Computed values

Task: estimate the rev-vdW-DF2 result for the decomposition of Ni(CH₂CHCH₂)₂* to Ni(CH₂CHCH₂)* + CH₂CHCH₂* on Cl-covered Ni/Si-terminated NiSi(111) at 5.2 Cl/nm² (1.16 nm² surface supercell) (remark: this method missed its lab check on clean surfaces' barriers; the layer rearranges into a higher form than its reference, and a lower one may exist; the search may have missed a lower arrangement of the layer).
Answer: activation barrier from the adsorbed reactant 0.15 eV and energy of the transition state relative to the gas-phase reactant -1.53 eV

Q: What does rev-vdW-DF2 give for *Al(CH₂CHCH₂)(CH₃)₂ → *Al(CH₂CHCH₂)(CH₃) + *CH₃ on the Al-terminated (10-11) facet of Ni₂Al₃ (remark: this method missed its lab check)?
A: The activation barrier from the adsorbed reactant is 0.34 eV and the energy of the transition state relative to the gas-phase reactant is -1.89 eV.

Task: estimate the r2SCAN+rVV10//rev-vdW-DF2 result for the reaction Ru(acac)2(CO)2* → Ru(CH3C(O)CHC(CH2)O)(acac)(CO)2* + H* on Ru(10-15) precovered with 5.9 Al per nm² (1.69 nm² cell, acac: acetylacetonate) (remark: the same calculation in rev-vdW-DF2 missed its lab check on clean surfaces' barriers).
Answer: activation barrier from the adsorbed reactant 0.58 eV and energy of the transition state relative to the gas-phase reactant -4.50 eV

Task: estimate the r2SCAN+rVV10//rev-vdW-DF2 result for the reaction chd* → cyclo[CH2CHCHCHCHCH]* + H* on Mo(110) precovered with 2.3 acac per nm² (1.75 nm² cell, acac: acetylacetonate, chd: 1,3-cyclohexadiene) (remark: the same calculation in rev-vdW-DF2 missed its lab check on clean surfaces' barriers; the layer has a lower arrangement that the search missed).
Answer: activation barrier from the adsorbed reactant 0.34 eV

Task: estimate the r2SCAN+rVV10//rev-vdW-DF2 result for the reaction CH* → C* + H* on Al/Cu-terminated η2-CuAl(001) (axes b < c < a) (remark: the same calculation in rev-vdW-DF2 missed its lab check).
Answer: activation barrier from the adsorbed reactant 2.23 eV

Task: estimate the rev-vdW-DF2 result for adsorbed Al(CH₃)₂Cl splitting into adsorbed Al(CH₃)Cl and adsorbed CH₃ on the Al-terminated (110) facet of Al₃Ta, precovered with 8.6 CH₃O nm⁻² (1.4 nm² surface supercell) (remark: this method missed its lab check on clean surfaces' barriers; an adsorbed state may be short-lived; the layer has a lower arrangement that the search missed; the surface itself rearranges; the layer rearranges into a higher form than its reference, and a lower one may exist).
Answer: activation barrier from the adsorbed reactant 1.71 eV

Q: What does RPBE//rev-vdW-DF2 give for the reaction Ru(Me-amd)2(CO)2* → Ru(Me-amd)2(CO)* + CO* on Al-terminated RuAl(100) precovered with 22.3 Ru per nm² (1.61 nm² cell, Me-amd: N,N'-dimethylacetamidinate) (remark: an adsorbed state may be short-lived; the program warned about an electronic state; the search may have missed a lower arrangement of the layer)?
A: The activation barrier from the adsorbed reactant is 0.22 eV.

Q: What does r2SCAN+rVV10//rev-vdW-DF2 give for the reaction N2H4* → 2 NH2* on Rh(211) precovered with 1.7 hfac per nm² (1.78 nm² cell, hfac: hexafluoroacetylacetonate) (remark: the same calculation in rev-vdW-DF2 missed its lab check on clean surfaces' barriers; the layer rearranges into a higher form than its reference, and a lower one may exist; the layer has a lower arrangement that the search missed; the search may have missed a lower arrangement of the layer; the slab's lower magnetic state isn't used)?
A: The activation barrier from the adsorbed reactant is 0.74 eV.